Computed values

Calculations on substitutional gold on the silicon site in 4H-SiC (4H polytype, charge 0, spin 3/2, on the hexagonal site of Si, about C3v symmetry, nucleus: Si with 4 C at 1.85 to 1.89 Å, 3.11 Å from the atom with the most spin, mean of 6 alike) with PBEsol on HSE06 geometries (remark: the isotropic part lacks core polarization) yield an isotropic ²⁹Si hyperfine parameter A_iso of 0.96 MHz and a ²⁹Si dipolar hyperfine coupling T (A∥ = a_iso + 2T) of -0.37 MHz.